compound & symmetry & system & functional & result \\
\hline
GeSi5C5Sn & P3 & - & PBE & hole mass (harmonic mean over directions) 0.567 m_e \\
CdMgTe2 & P3m1 & -0.8% biaxial strain in the (0001) plane & PBE+D3(BJ) & hole mass (harmonic mean over directions) 0.307 m_e; energy relative to the unstrained cell 1.003 meV/atom; mean in-plane stress, positive in tension -0.535 GPa \\